DFT results

Formula & Symmetry & System & Functional & Remark & Result \\
\hline
ferroelectric orthorhombic hafnium oxide & - & hydrogen–vacancy complex ($\mathrm{H_{i}}$–$\mathrm{V_{Hf}}$) & hybrid DFT (HSE06) & the host may rearrange around v_Hf–H_i(0); the host may rearrange around v_Hf(-1); v_Hf can rearrange into a lower defect & binding energy (positive if they attract) (v_Hf(-1) + H_i(+1) → v_Hf–H_i(0)) 1.62 eV \\
magnesium copper arsenide (MgCuAs) & P4/nmm & substitutional carbon impurity at the arsenic site, in the growth limit that most favours this defect & r²SCAN with HSE06 band edges & - & formation energy with Fermi level at valence band top (charge 0) 3.44 eV; formation energy with Fermi level at valence band top (charge -1) 3.45 eV \\